DFT results

Bi<sub>2</sub>CdK<sub>2</sub>Zn(11-20) surface in P-6m2, film thickness 4.8 Å
functional: HSE06
theoretical VBM–CBM gap: 1.48 eV

Zn3SeTe2 in P3m1
functional: HSE06@PBE
theoretical VBM–CBM gap: 1.41 eV